Computed values

With r²SCAN+rVV10, we obtain for SiH₃Cl(ads) on Si₀.₅Ge₀.₅(100)-(2×1)-H, with two H per dimer, one on each atom (undissociated, 0.82 molecules/nm²) (remark: one random arrangement of the alloy) an adsorbate net charge from Bader analysis of -0.02 e and an E_vac(after adsorption) − E_vac(before adsorption) of 0.17 eV. Calculations on TiCpCl adsorbed on Si-terminated C54-TiSi2(111) precovered with 8.8 Si per nm² (1.36 nm² cell) with rev-vdW-DF2 yield a q_ads (Bader) of 0.50 e, a work-function difference between the surface with and without the adsorbate of -0.44 eV and a largest harmonic frequency of the adsorbed species of 3167 cm⁻¹. With r²SCAN+rVV10, we obtain for thiophene adsorbed on W(110), with half a layer of O in threefold hollows (2×1) (undissociated, 0.88 molecules/nm²) an adsorbate net charge from Bader analysis of 0.12 e and a ΔΦ_ads of -0.79 eV. Calculations on SiMe3(NMe2) adsorbed on dried amorphous SiO2, with strained, exposed Si and 1.4 free OH per nm² (undissociated, 0.69 molecules/nm²) with r²SCAN+rVV10 (remark: one small patch, and a learned potential made the glass; the surface is metastable, as it has a lower form) yield an adsorbate net charge from Bader analysis of 0.08 e and an E_vac(after adsorption) − E_vac(before adsorption) of -1.18 eV. Calculations on Ta((CH3)3CNH2)N adsorbed on N-terminated ε-TaN(10-11) with rev-vdW-DF2 yield a q_ads (Bader) of -0.36 e, a ΔΦ_ads at an area of 1.12 nm² per adsorbate of -1.03 eV and a largest harmonic frequency of the adsorbed species of 3319 cm⁻¹. With r²SCAN+rVV10, we obtain for SiMe3F adsorbed on hydroxylated monoclinic ZrO2(-111), with 4.5 bridging OH per nm² (undissociated, 0.75 molecules/nm²) (remark: at best metastable, as a reacted form is lower in r2SCAN+rVV10) an adsorbate net charge from Bader analysis of 0.00 e and an E_vac(after adsorption) − E_vac(before adsorption) of -0.56 eV. With rev-vdW-DF2, we obtain for Ni(CO)₄ adsorbed on the mixed nickel/silicon-terminated (111) face of NiSi already covered with 2.6 hydrogen atoms per square nanometer (cell cross-section 1.16 nm^2) (remark: an adsorbed state may be short-lived) a q_ads (Bader) of -0.49 e, a work-function difference between the surface with and without the adsorbate of 0.08 eV and a largest harmonic frequency of the adsorbed species of 2076 cm⁻¹. Calculations on CHCHO(ads) on Mo(110) with rev-vdW-DF2 yield a q_ads (Bader) of -1.18 e, a ΔΦ_ads at an area of 1.12 nm² per adsorbate of -0.21 eV and a largest harmonic frequency of the adsorbed species of 3033 cm⁻¹. Calculations on surface-bound Mo(NH₂)(HI)I₃ on (001)-oriented, Mo/N-terminated beta-phase Mo₂N with rev-vdW-DF2 (remark: the program warned about an electronic state; some starts fell apart, so it may be short-lived) yield a q_ads (Bader) of -0.96 e, a ΔΦ_ads at an area of 1.08 nm² per adsorbate of -0.54 eV and a largest harmonic frequency of the adsorbed species of 3379 cm⁻¹. Calculations on H2O adsorbed on bare NiAl(110) (coverage 1.08 per nm², intact) with r²SCAN+rVV10 yield an adsorbate net charge from Bader analysis of -0.08 e and a ΔΦ_ads of -0.76 eV. Calculations on Al(CH₃)Cl* on Al/Rh-terminated RhAl(110) with rev-vdW-DF2 yield a q_ads (Bader) of 0.42 e, a ΔΦ_ads at an area of 1.01 nm² per adsorbate of 0.05 eV and a largest harmonic frequency of the adsorbed species of 3008 cm⁻¹. Calculations on HBr on the bare In₀.₅Ga₀.₅As(110) surface (undissociated, 0.69 molecules/nm²) with r²SCAN+rVV10 (remark: the alloy is an ordered stand-in; at best metastable, as a reacted form is lower in r2SCAN+rVV10) yield an adsorbate net charge from Bader analysis of 0.02 e and an E_vac(after adsorption) − E_vac(before adsorption) of -0.27 eV. Calculations on Hf(NH₃)* on Hf/N-terminated HfN(100) with rev-vdW-DF2 (remark: the program warned about an electronic state) yield a q_ads (Bader) of 0.35 e, a ΔΦ_ads at an area of 1.03 nm² per adsorbate of -0.89 eV and a largest harmonic frequency of the adsorbed species of 3389 cm⁻¹. With r²SCAN+rVV10, we obtain for TiF4 adsorbed on TiN(111), with a full layer of NH in the places of the next N (coverage 1.08 per nm², intact) (remark: an idealized termination) an adsorbate net charge from Bader analysis of -0.37 e and a ΔΦ_ads of 2.33 eV. Calculations on SiCl2 adsorbed on bare RuAl(110) (coverage 1.00 per nm², intact) with r²SCAN+rVV10 (remark: at best metastable, as a reacted form is lower in r2SCAN+rVV10) yield an adsorbate net charge from Bader analysis of 0.06 e and a ΔΦ_ads of 0.51 eV. With rev-vdW-DF2, we obtain for CCH₂CH₂CCCHCHC(ads) on Ir(111) a q_ads (Bader) of -0.73 e, a ΔΦ_ads at an area of 1.03 nm² per adsorbate of -1.23 eV and a largest harmonic frequency of the adsorbed species of 3092 cm⁻¹. Calculations on CCHC adsorbed on Ru(0001) with rev-vdW-DF2 yield a q_ads (Bader) of -0.97 e, a ΔΦ_ads at an area of 1.02 nm² per adsorbate of -0.13 eV and a largest harmonic frequency of the adsorbed species of 3030 cm⁻¹. Calculations on atomic Cl adsorbed on Si(111), with one F on each top Si atom (coverage 0.87 per nm²) with r²SCAN+rVV10 (remark: an idealized termination; a bond of the surface opens) yield an adsorbate net charge from Bader analysis of -0.72 e, an E_vac(after adsorption) − E_vac(before adsorption) of -0.09 eV and an absolute Hirshfeld spin moment of the adsorbate of 0.07 μ_B. With r²SCAN+rVV10, we obtain for benzotriazole adsorbed on hydroxylated anatase TiO2(001), with 4.7 terminal OH per nm² (undissociated, 0.78 molecules/nm²) (remark: the real surface's reconstruction is left out) an adsorbate net charge from Bader analysis of 0.09 e and an E_vac(after adsorption) − E_vac(before adsorption) of -0.77 eV. Calculations on HBr adsorbate on the clean (111) surface of rhodium (undissociated, 1.01 molecules/nm²) with r²SCAN+rVV10 (remark: at best metastable, as a reacted form is lower in r2SCAN+rVV10) yield an adsorbate net charge from Bader analysis of 0.11 e and a ΔΦ_ads of -0.57 eV. Calculations on HCOOH on the bare (111) surface of bixbyite Y₂O₃ (undissociated, 0.52 molecules/nm²) with r²SCAN+rVV10 (remark: at best metastable, as a reacted form is lower in r2SCAN+rVV10) yield an adsorbate net charge from Bader analysis of -0.28 e and an E_vac(after adsorption) − E_vac(before adsorption) of 0.18 eV. Calculations on CH₂C(N)CHO(ads) on Cu(111) with rev-vdW-DF2 yield a q_ads (Bader) of -0.85 e, a ΔΦ_ads at an area of 0.9 nm² per adsorbate of -0.77 eV and a largest harmonic frequency of the adsorbed species of 3157 cm⁻¹. Calculations on C2* on Co/Si-terminated CoSi(100) with rev-vdW-DF2 yield a q_ads (Bader) of -1.46 e, a ΔΦ_ads at an area of 1.17 nm² per adsorbate of 0.26 eV and a largest harmonic frequency of the adsorbed species of 1425 cm⁻¹. Calculations on TiI₄ adsorbate on the clean (0001) surface of cobalt (undissociated, 1.19 molecules/nm²) with r²SCAN+rVV10 (remark: partly dissociated, with a bond stretched by over 18%) yield an adsorbate net charge from Bader analysis of -0.42 e, a ΔΦ_ads of -0.96 eV and an absolute Hirshfeld spin moment of the adsorbate of 0.96 μ_B.